* Fe6GaBi [P-6m2]: WC calculated energy gap 0.00 eV
* W₂SeTe₃ [P3m1], biaxially strained by -1.6% in the (0001) plane: LDA calculated energy gap 0.71 eV
* InSbI₆ [R3]: HSE06@PBE calculated energy gap 1.98 eV
* Ga₂AlP₃ [P3m1], biaxially strained by +2% in the (0001) plane: HSE06@PBE calculated energy gap 2.12 eV
* Sn2SSe3, sheet: rSCAN calculated energy gap 1.16 eV
* CaFCl [F-43m]: PBEsol calculated energy gap 6.17 eV
* YScTa₂O₈ [P2]: HSEsol calculated energy gap 5.73 eV
* 3C-gallium(III) phosphide: GW (G0W0 from PBE) calculated energy gap 2.20 eV; vs measured: band gap 2.25 eV (zincblende, indirect)